DFT results

compound, symmetry, system, theory, result, expt.
Tl2Te (thallium(I) telluride), Fm-3m, -, r²SCAN+rVV10, formation enthalpy -0.21 eV per atom, Tl2Te (C2/c): formation enthalpy = -19.2 kcal/mol (298 K)
CsYbI3, Pnma, -, r²SCAN+rVV10, magnetic moment 0.00 μB per atom, -
Na3Bi3O8, P2/m, -, r²SCAN+D3, magnetic moment 0.00 μB per atom, -
K2EuIO6, Fm-3m, -, the free ion's multiplets, free-ion μ_eff of the f ion at 300 K 3.1 μ_B, -
Hf2Ti2Ag3, I4/mmm, without spin polarization, r2SCAN, bulk modulus B 123 GPa, -
pyrargyrite Ag3SbS3, R3c, -, HSE06+D3, formation enthalpy -0.18 eV per atom, "formation enthalpy = -141 kJ/mol, or -0.209 eV/atom (298 K, EMF)"
EuGd2O4, Cmcm, -, PBE, ρ_calc 8.16 g/cm^3; energy above the lowest-energy combination of other phases 52 meV atom⁻¹; cohesion energy 6.33 eV per atom; density of states at the Fermi energy 0.26 per eV per atom, -
In2TaNb2S6, R32, -, r²SCAN+rVV10, magnetic moment 0.00 μB per atom, -